First-principles data

With hybrid DFT (HSE06), we obtain for NbBi3O7(110) surface in P-1, triclinic (terminated by a half-occupied layer of Bi over 2 O, from the bulk band edges) an ionization energy of 5.10 eV.